Calculated properties

interstitial O near the interface of SiO2 on 4H-SiC(1-100), 0.0 Å into the 4H-SiC from interface 2, bonded to 2 Si at charge +1, bonded to 2 Si at charge -2, Fermi level at the VBM of 4H-SiC, against O2 molecules by DFT-r2SCAN (remark: one site in one model; its rebonding leaves an atom further out short of a bond; its depth differs with its charge; not checked against measurements) → ΔH_f (q = -1) 2.16 eV
monoclinic HfO2 [P2_1/c, No. 14], nearest-neighbor N_i–Ti_Hf pair, μ_tot(q = +2) = 1 μB, μ_tot(q = +1) = 0 μB by HISS (remark: a lower electronic state was found; the host also self-traps holes; such values missed their lab check) → E_em^vert (h⁺ capture, initial q = +1) 0.49 eV, E_opt (vertical), hole photoionization to the valence band from charge +2 4.97 eV
hydroxylated α-cristobalite SiO2(101) (single silanols, 4.9 OH/nm²), band of the C-H stretch of CH bonded to two C and O (one mode per cell) at the reacting site after the step O-SiMe3* + AlMe2(OiPr) → O-AlMe(OiPr)* + SiMe4 (earlier: SiMe3(NMe2) binds at O-H and loses NMe2 as HNMe2), A_cell = 1.6 nm² by DFT-PBEsol (remark: not checked against measurements; the product may have lower forms) → IR intensity per cell with the field normal to the surface 4.2 km/mol
breakdown of Ru(CO)5* into Ru(CO)4* and CO* on an Ru(0001) surface carrying a preadsorbed H layer of 7.5 atoms per nm², lateral cell area: 1.59 nm² by r2SCAN+rVV10//rev-vdW-DF2 (remark: the same calculation in rev-vdW-DF2 missed its lab check on clean surfaces' barriers) → transition-state energy relative to the gas-phase reactant -4.84 eV, transition-state energy relative to that on the clean surface, both referenced to the gas phase 0.39 eV